First-principles data

Formula; Symmetry; System; Theory; Remark; DOS near E_F (about ±0.4 eV) [states/eV per atom]
Y8Ge5S; #82; Ge-site As (site 2 of 2), 1 in 10; r²SCAN; doubtful: the cells may differ in a second way, such as a distortion that only some of them made, so their differences needn't come from the stated change; 0.676